Calculated properties

BCu2GaSe4 in I-4; optB88-vdW (remark: doubtful: it includes the strain energy of another functional's geometry); mixing energy relative to CuGaSe2 and CuBSe2 in the I-42d structure: 5.837 meV/atom